Simulation summary

PW91 predicts that WNb3O8 (space group P2/m, No. 10) (remark: doubtful: it includes the strain energy of another functional's geometry) has a formation energy of -2.46 eV atom⁻¹.

GGA-PBE gives AlGaSc2O6 (space group Cm, No. 8) (remark: doubtful: it includes the strain energy of another functional's geometry) a formation energy of -2.89 eV atom⁻¹.

SevenNet-0 (machine-learned potential) predicts that Y2SmO4Cl (space group P4/mmm, No. 123) has a formation energy of -3.25 eV atom⁻¹.

MACE-MPA-0 (machine-learned potential) predicts that Pb3S2Se (space group P-3m1) has a formation energy of -0.55 eV atom⁻¹.

TPSS gives WZrLi2O6 (space group R3, No. 146) (remark: doubtful: it includes the strain energy of another functional's geometry) a formation energy of -2.57 eV atom⁻¹.

MACE-MPA-0 (machine-learned potential) gives Fe3Co (space group C2/m, No. 12) a formation energy of 0.09 eV atom⁻¹.

GGA-PBE gives RuCu3Al8 (space group C2) (remark: doubtful: it includes the strain energy of another functional's geometry) a formation energy of -0.23 eV atom⁻¹.

AM05 predicts that K8SeS3 (space group Pm-3m, No. 221) has a formation energy of -1.16 eV atom⁻¹.